Calculated properties

Mg$_{4}$Pd$_{3}$AuAl$_{2}$ (C2, No. 5) / optB86b-vdW (remark: doubtful: it includes the strain energy of another functional's geometry) / formation energy per atom -0.60 eV/atom
MgBeO$_{2}$ (Pmc2$_{1}$, No. 26) / CAM-B3LYP / calculated bandgap energy 9.70 eV